Formula  Symmetry  System  Theory  Remark  Distance from the Mn atom to its nearest neighbour, O (charge +1) [Å]  Displacement of the Mn atom from the lattice site (charge +1) [Å]  Distance from the Mn atom to its nearest neighbour, O (charge 0) [Å]  Displacement of the Mn atom from the lattice site (charge 0) [Å]  Distance from the Mn atom to its nearest neighbour, O (charge -1) [Å]  Displacement of the Mn atom from the lattice site (charge -1) [Å]
tetragonal barium titanate  P4mm, No. 99  manganese incorporated on the titanium sublattice (Mn_Ti)  DD-RSH-CAM  the perfect host is probably unstable at 0 K  1.79  0.15  1.81  0.09  1.96  0.09